Crystal  Method  Remark  d_min(Ir_ads-Ir_surf) [angstrom]  Nearest surface Ir distance from adsorbate C [angstrom]  Longest carbon-carbon bond length in the adsorbate [angstrom]  d_Ir–C of the adsorbed species [angstrom]  d_Ir–O of the adsorbed species [angstrom]
IrO(MeCp) adsorbed on Ir(100)  rev-vdW-DF2  an adsorbate's ring lies on the surface, and has nearly left its metal  2.51  2.12  1.52  2.10  1.74